r2SCAN run on Ag on the Si site at the (110) twin boundary in MnP-type NiSi, 1.47 solutes per nm² of boundary finished: shortest Ag-Si distance = 2.48 Å, shortest Ag-Ni distance = 2.51 Å, Bader charge of the Ag solute = -0.14 e, expansion normal to the boundary, relative to the clean one = 0.02 Å
r2SCAN run on Σ11 (113) symmetric tilt grain boundary about the [1-10] axis in fluorite CoSi2, with Ag substituting for Co, 2.13 solutes per nm² of boundary finished: shortest Ag-Si distance = 2.46 Å, shortest Ag-Co distance = 2.74 Å, expansion normal to the boundary, relative to the clean one = 0.21 Å